Computed values

compound; space group; case; theory; remark; theoretical band gap [eV]
Cm3CdO4; R-3m, rhombohedral; -; LDA+U; doubtful; 0.0
RbTe; P-62m, hexagonal; at a pressure of 0.5 GPa; GGA-PBEsol; -; 0.3
Hf3Ti3CoSeS; P-6; +0.8% biaxial strain in the (0001) plane; HSE; -; 0.0
CdSbO2F; P2_1/m, monoclinic; +2% strain along the [010] axis, no transverse cell relaxation; HSE06+D3; -; 3.1
Al3NiS6; R-3; -; HSE; -; 0.0
Zn5Au; F-43m, cubic; -; HSEsol; -; 0.0
Zn2Hg2MgTe5; R3m, rhombohedral; R3m chemical order, 36% hetero-pairs; GGA-PBEsol; -; 0.2
NiZr2AsP; P6_3/mmc, hexagonal; -; GGA-PBEsol; -; 0.0